Simulation summary

DFT (r2SCAN) predicts that hexagonal trirubidium arsenide has a ΔH<sub>f</sub> of -0.4 eV/atom. DFT-PBE gives boron substituting for tin (BSn) in zinc-blende tin monocarbide (6.25% B-doped) a calculated largest gap near E<sub>F</sub> of 0.754 eV and a calculated ε(lowest unoccupied) − ε(highest occupied) of 0.000 eV.